DFT results

According to MS0, Sc5MnPd4 (space group P4/mmm) (opposite spins on successive (110) layers) (remark: doubtful: it includes the strain energy of another functional's geometry) has a total energy relative to the ferromagnetically initialized calculation of -16.95 meV per Mn atom.
At the HSE06 level, InMnGaCl6 (space group P312) (opposite spins on successive (10-11) layers) (remark: doubtful: it includes the strain energy of another functional's geometry) shows a total energy relative to the ferromagnetically initialized calculation of 0.25 meV per Mn atom.